rhombohedral Fe7Co (R-3m, rhombohedral) by r²SCAN+rVV10 -> density of electronic states g(E) within roughly 0.4 eV on either side of the Fermi level 0.610 states/eV per atom, spin polarisation of the electronic states near the Fermi level -52.18 %, maximum atom-resolved spin moment 2.861 μB
monoclinic Hf2RuSi2 (C2/m, monoclinic), (010)-oriented surface, slab thickness = 8.0 Å by PET-OMAD-S (machine-learned potential) -> specific surface energy 2.44 J/m2
SrMg4AgZn2 (R-3m) by HSE06 -> ΔEf -0.08 eV per atom
tetragonal TiAu3Zn2 (P4/mmm, tetragonal) by SCAN+rVV10 (remark: doubtful: it includes the strain energy of another functional's geometry) -> ΔEf -0.42 eV per atom
orthorhombic ordered Hg0.2Zn0.8Te (Imm2, orthorhombic), (010)-oriented surface, slab thickness = 10.9 Å by r2SCAN -> E_vac − E_VBM 5.20 eV
hexagonal Nb4VN5 (P-6m2, hexagonal), N-site C (site 2 of 3), substitution level 1/20 by HSE03 -> density of electronic states g(E) within roughly 0.4 eV on either side of the Fermi level 0.175 states/eV per atom
rhombohedral CsRbAuCl (R3m, rhombohedral), (11-20)-oriented surface, slab thickness = 14.4 Å by sX-LDA -> calculated band gap Eg 2.44 eV
fcc Fe (Fm-3m), Co substituting for Fe, 12.5% Co by r2SCAN -> a-axis length 3.627 Å, mean dopant-site bond length (CN = 12) 2.565 Å, volume change per atom -1.671 %
pseudowollastonite-type strontium metasilicate, Sr-site Ca (site 2 of 2), substitution level 1/6 by HSE06 -> a-axis length 12.32 Å, lattice constant b 7.097 Å, unit-cell edge length c 10.85 Å, mean dopant-site bond length (CN = 8) 2.581 Å, volume change per atom -1.954 %
orthorhombic MnCoB2 (Pmc21, orthorhombic), (010)-oriented surface, slab thickness = 11.9 Å by PBEsol -> vacuum work function 4.55 eV
LuPd2Au2 (C2/m) by PBEsol -> density of electronic states g(E) within roughly 0.4 eV on either side of the Fermi level 0.477 states/eV per atom, highest phonon frequency at q = 0 for the cell used in the calculation 151.2 cm⁻¹, mixing enthalpy with respect to I4/m LuPd4 and I4/m LuAu4 -23.18 meV/atom
tetragonal NbMo11Al4 (I-42m, tetragonal) by HSE06 -> density of electronic states g(E) within roughly 0.4 eV on either side of the Fermi level 0.325 states/eV per atom
B2 RuAl (Pm-3m), Cu substituting for Al, 1 in 16 by PBEsol -> density of electronic states g(E) within roughly 0.4 eV on either side of the Fermi level 0.810 states/eV per atom
trigonal Ti2AgAl3 (P3m1, trigonal), (11-20)-oriented surface, slab thickness = 7.3 Å by PET-OMat-S (machine-learned potential) -> specific surface energy 1.28 J/m2
trigonal ordered Hf1.5Zr0.5CSn (P3m1, trigonal), neutral Zr-on-Hf antisite (site 2 of 3), 32-atom supercell by r2SCAN -> mean radial shift ⟨Δr⟩ of the defect's first neighbours (negative if inward) 0.022 Å, maximum host-atom displacement 0.023 Å
V7Rh (Im-3m), Au substituting for Rh, 1 in 4 by HSE06 (remark: doubtful: it includes the strain energy of another functional's geometry) -> ΔE_sub 1.58 eV
Ti2Ru3Ga (P4/mmm), (110) surface, 8.6 Å film by r2SCAN -> density of electronic states g(E) within roughly 0.2 eV on either side of the Fermi level 0.673 states/eV per atom
Zr3RhN (Cmcm), (110) surface, 6.2 Å film by MGGAC -> calculated band gap Eg 0.00 eV
MnP-type palladium monosilicide (Pnma, orthorhombic), (110)-oriented surface, slab thickness = 8.7 Å by HSE06 -> calculated band gap Eg 0.00 eV [expt.: bulk PdSi (B31, Pnma): band gap = 0 eV (a metal, no gap)]
In2GeO (Fdd2) by PBEsol -> volume per atom 21.6 Å³/atom
orthorhombic Ga5AlN6 (Pmm2, orthorhombic), neutral vacancy on the N sublattice (site 4 of 4), 48-atom supercell by HSE06 -> calculated largest energy gap near the Fermi level 2.710 eV, calculated HOMO-LUMO gap 0.000 eV, net spin magnetization integrated over the cell 1 μB, maximum atom-resolved spin moment 0.043 μB
orthorhombic CoPt2Ni (Pmm2, orthorhombic), (110)-oriented surface, slab thickness = 8.6 Å by HSEsol (remark: doubtful: the cells may be in different spin or electronic states, so their differences needn't come from the stated change) -> magnetization M 1.02 μB per atom
trigonal KLiMnCl6 (P312, trigonal), (11-20)-oriented surface, slab thickness = 6.2 Å by HSE06 -> maximum atom-resolved spin moment 3.774 μB
β-gallium oxide (C2/m, monoclinic), Ga-site Ca (4-fold site), substitution level 1/12 by r2SCAN -> calculated largest energy gap near the Fermi level 2.894 eV, calculated HOMO-LUMO gap 0.000 eV [expt.: undoped Ga2O3 (β, C2/m): band gap = 4.85 eV (approximate)]